Calculations on Br trapped at a vacancy of Co in CoAl [Pm-3m] (Br next to 8 Al and 6 Co) with PBEsol on rescaled r2SCAN geometries (remark: not checked against measurements; run without spin, though r2SCAN would give the crystal moments; the small cell strains the interstitial, raising its energy) yield a binding energy Eb between the vacancy and the Br interstitial (zero-point vibrations omitted, positive if binding is favourable) of 5.15 eV and a Br–vacancy binding energy (relative to interstitial Br, positive for attraction, with r2SCAN ZPE correction) of 5.17 eV.
Calculations on Br at a vacancy trap on the Pt sublattice of platinum dialuminide (PtAl2) [Fm-3m, No. 225] (nearest neighbors of Br: 8 Al) with r2SCAN+rVV10 on rescaled r2SCAN geometries (remark: not checked against measurements; the lowest interstitial has a host atom off its site, which may take a high barrier to reach; in the undisturbed crystal it would dissolve less, bind to vacancies much more strongly and perhaps move faster) yield a binding energy Eb between the vacancy and the Br interstitial (zero-point vibrations omitted, positive if binding is favourable) of 2.38 eV and a Br–vacancy binding energy (relative to interstitial Br, positive for attraction, with r2SCAN ZPE correction) of 2.38 eV.
Calculations on Br bound to a monovacancy in elemental tantalum (Ta) [Im-3m, No. 229] (nearest neighbors of Br: 11 Ta) with r²SCAN (remark: not checked against measurements) yield a binding energy Eb between the vacancy and the Br interstitial (zero-point vibrations omitted, positive if binding is favourable) of 4.78 eV and an interstitial Br–vacancy binding energy including zero-point energy (positive = attractive) of 4.81 eV.
Calculations on Br at a vacancy trap on the Ta sublattice of tantalum(IV) carbide (TaC) [Fm-3m, No. 225] (Br surrounded by 5 Ta and 9 C, with matrix C pushed off the regular sites) with r²SCAN (remark: not checked against measurements; the small cell strains the interstitial, raising its energy) yield a binding energy Eb between the vacancy and the Br interstitial (zero-point vibrations omitted, positive if binding is favourable) of 4.85 eV and an interstitial Br–vacancy binding energy including zero-point energy (positive = attractive) of 4.86 eV.
With PBEsol on rescaled r2SCAN geometries, we obtain for Br at a vacancy trap on the Ti sublattice of pentatitanium trisilicide (Ti5Si3) [P63/mcm, No. 193] (lowest in energy of the symmetry-distinct Ti sites, Br coordination: 5 Ti + 3 Si) (remark: not checked against measurements; includes the vacancy's move to another kind of site) a binding energy Eb between the vacancy and the Br interstitial (zero-point vibrations omitted, positive if binding is favourable) of 0.33 eV and a Br–vacancy binding energy (relative to interstitial Br, positive for attraction, with r2SCAN ZPE correction) of 0.33 eV.